DFT results

| Formula | Symmetry | Functional | Result |
|---|---|---|---|
| Na2TlMnCl6 | R3 | r²SCAN+U+rVV10 | V/N 25.2 Å^3/atom |
| PuSb4O12 | Im-3 | r2SCAN | magnetic moment at the Pu site 3.83 μB |
| Ba2CuGa7 | P-4m2 | r2SCAN | Ba 5p orbital occupancy per atom 5.9; occupied Ba 5p band center relative to the Fermi level -13.43 eV; Cu 3d orbital occupancy per atom 9.7; occupied Cu 3d band center relative to the Fermi level -2.83 eV; Ga 4s orbital occupancy per atom 1.2; occupied Ga 4s band center relative to the Fermi level -6.31 eV |
| K2GeTeS2 | C2/m | r²SCAN+rVV10 shifted to the HSE06 gap | index of refraction along b at a wavelength of 589 nm 2.06; refractive index for 589 nm light polarised at an angle of 50° to the a-axis 2.19; n(589 nm) at 14° from c 2.50 |
| Tm2ReB6 | Pbam | r2SCAN | EFG Vzz (Re) 10.4 ×10²¹ V/m²; EFG asymmetry parameter η at the Re site 0.19; Re NQCC (absolute value) 490 MHz; highest Re NQR frequency 146 MHz |
| TeSe2O6 | R3 | HSE06 | theoretical band gap 2.27 eV |
| Ag2Zn5 | R-3m | r2SCAN | reflectance trough wavelength 540 nm; reflectivity at the dip 71 % |
| Rb2PaPu2Se6 | C2/m | r²SCAN+rVV10 | V/N 34.2 Å^3/atom |
| AuZnBi | R-3m | r²SCAN+rVV10 | bare conduction-electron plasma energy Ep 7.55 eV; lowest unscreened intraband plasma energy over electric-field directions 6.24 eV; energy of the lowest plasmon mode 10.71 eV; plasmonic quality factor −ε1/ε2 at 633 nm 0.76; opaque-surface solar absorptance α_sol 20 %; luminous transmittance T_lum for a 10 nm thin film 20 % |
| RbGaSnF6 | P3 | r2SCAN | average net Bader charge per Rb atom 0.93 e; average net Bader charge per Ga atom 2.17 e; average net Bader charge per Sn atom 1.63 e; average net Bader charge per F atom -0.79 e |
| Tl2VHCl6 | P21/c | r²SCAN+U+rVV10 shifted to the HSE06 gap | theoretical onset energy in excess of the band gap Eg 0.07 eV; direct absorption onset at α = 10 μm⁻¹ 3.24 eV; α at 589 nm (direct transitions only) 0.00 per μm; ideal PCE at 0.5 μm absorber thickness (direct transitions only) 9.7 % |
| Sr3BCNCl2 | Pnma | r2SCAN | bulk modulus 49 GPa |
| ZrNiPdZn | F-43m | r2SCAN | g(EF) 0.61 per eV per atom |
| Ba2PdAuSb2 | P-6m2 | r²SCAN+rVV10 | orbital-resolved DOS at EF for Ba 5d (eV⁻¹ per Ba atom) 0.12; orbital-resolved DOS at EF for Pd 4d (eV⁻¹ per Pd atom) 0.23; orbital-resolved DOS at EF for Au 5d (eV⁻¹ per Au atom) 0.064; orbital-resolved DOS at EF for Sb 5s (eV⁻¹ per Sb atom) 0.013; orbital-resolved DOS at EF for Sb 5p (eV⁻¹ per Sb atom) 0.32 |
| C16H16CuN2S4 | P2_1/c | r²SCAN+rVV10 | net spin moment 0.03 μ_B/atom |
| CsTlNbCl6 | C2/c | r²SCAN+rVV10 | effective density of states for holes at room temperature 1.4e+20 cm⁻³; separation of the two highest valence bands in the VBM spin channel 0.00 eV; depth of the opposite-spin valence-band top below the VBM 2.11 eV |